DFT results

Formula & Symmetry & Functional & Remark & Top optical phonon [cm⁻¹] \\
\hline
orthorhombic GeHo2MgO6 & Pmc2_1 & DFT-HSE06 & without LO-TO splitting & 769 \\
orthorhombic HfO5Sc2 & Cmcm & DFT-HSE06 & without LO-TO splitting & 753 \\